compound; space group; case; method; remark; substitution energy E_sub [eV]
InGaSe2; P-3m1; Si substituting for Ga, under -1.2% of biaxial strain in the (0001) plane, 1 in 8; PBE+D3(BJ); doubtful; 1.61
Te5Se4; P1; Sb incorporated on the Se sublattice (Sb_Se) (site 2 of 4), 1 out of 16; PBE; doubtful: it includes the strain energy of another functional's geometry; 0.23
ThB2C; R-3m; O substituting for B, 1 in 12; r²SCAN+D3(BJ); -; -0.12
SnSb2S2Te2; R3m; Se incorporated on the Te sublattice (Se_Te) (3-fold site), 1 out of 8; PET-MAD-S 1.6 (machine-learned potential); doubtful: it includes the strain energy of another functional's geometry; -0.09
hP12-WB2; P6_3/mmc; Cr incorporated on the W sublattice (Cr_W), 1 out of 16; PET-OMat-S (machine-learned potential); -; -0.15
Mg6HgSn; P4/mmm; As incorporated on the Sn sublattice (As_Sn), 1 out of 4; PET-MAD-S 1.6 (machine-learned potential); -; -0.18
Hg2ZnTe3; C2; Ag incorporated on the Hg sublattice (Ag_Hg), 1 out of 8; PET-MAD-S 1.6+D3(BJ) (machine-learned potential); -; 0.39
BiSb3S2Te4; Cm; In incorporated on the Sb sublattice (In_Sb) (site 3 of 3), 1 out of 9; PBE+D3(BJ); doubtful; -0.48
Hf3ZrNb2N6; P3m1; P incorporated on the N sublattice (P_N) (site 2 of 6), 1 out of 18; PBEsol; doubtful: it includes the strain energy of another functional's geometry; 3.18
Ge2Si3; Cm; Sb substituting for Si (site 4 of 6), 1 in 18; LDA; doubtful: it includes the strain energy of another functional's geometry; 0.92
Mg2SSe; R3m; Sb incorporated on the Mg sublattice (Sb_Mg) (next to 3 S and 1 Se), 1 out of 14; PBEsol; -; 3.81
Cs4ZnCl6; Im-3m; Br incorporated on the Cl sublattice (Br_Cl), 1 out of 18; PBE+D3; doubtful: it includes the strain energy of another functional's geometry; 0.14
TaMoS4; P-3m1; P incorporated on the S sublattice (P_S) (site 1 of 4), 1 out of 24; PBE+D3(BJ); -; 2.15
Zr3GeO8; I-42m; Ta incorporated on the Zr sublattice (Ta_Zr) (4-fold site), 1 out of 6; PBE; doubtful; 3.30
SnGe7C4; Cm; Al incorporated on the Ge sublattice (Al_Ge) (site 1 of 7), 1 out of 21; r²SCAN+D3(BJ); doubtful: it includes the strain energy of another functional's geometry; -1.23
TaNb4N5; P-6m2; Mo incorporated on the Ta sublattice (Mo_Ta), 1 out of 4; PBEsol; -; 1.24